First-principles data

Crystal; Symmetry; System; Functional; Volume [A^3/atom]
Y2Sc2InGa2N7; Imm2; -1% biaxial strain in the (010) plane; r2SCAN meta-GGA; 11.9